HSE06 gives CdAsP in I212121 a calculated electronic band gap of 1.16 eV.
BEEF-vdW gives KLaSn2O6 in Imm2 (remark: without LO-TO splitting) a highest-frequency Γ mode without LO–TO splitting of 682 1/cm.
r2SCAN predicts that PdNiIn in P4/nmm has a calculated density of 9.758 g cm⁻³, a mean nearest-neighbor separation of 2.659 Å, a unit-cell parameter a of 3.862 Å, a cell length c of 6.389 Å and an In-site bond length averaged over the 9 nearest neighbours of 2.690 Å.
r2SCAN+SOC gives SrInN in P4/nmm a V/N of 20.8 Å^3/atom.
r2SCAN gives HfZrVN2 in R3m a V/N of 12.6 Å^3/atom.
PET-OMat-S (machine-learned potential) gives Na6Ga2As3P in Cm a lowest zone-center optical phonon frequency (negative if imaginary) of 28.88 1/cm.
PBE0 gives Pt2P3N in P21 (-1.5% [010] uniaxial strain) a calculated minimum direct energy gap of 2.011 eV.
PBEsol predicts that Li7TaO6 in R3 (ε_biax = +1.2% in the (0001) plane) has a lowest zone-center optical phonon frequency (negative if imaginary) of 172.0 1/cm, a relative permittivity ε_r (electronic contribution, averaged over directions) of 3.475, a polarization-averaged long-wavelength refractive index of 1.864 and an optical birefringence (extraordinary minus ordinary) of 0.032.